Calculated properties

compound	space group	method	formation energy [eV/atom]
Co6GeB2	Immm, No. 71	r²SCAN	-0.09
Ba5Re3O15I	P63cm	r2SCAN+rVV10	-2.58
GeSiSe3	C2/m, No. 12	optB86b-vdW	-0.29
InTlS2-III	P6_3/mmc, No. 194	r²SCAN	-0.70
Tb5SiSe5	C2/m	r2SCAN+rVV10	-1.99
Cu2MgSn3S8	R-3m	r2SCAN+rVV10	-0.68
Hf4CN2	C2/m, No. 12	r²SCAN	-1.38
GaCdSbS	Pca2_1, No. 29	HSE06+D3	-0.44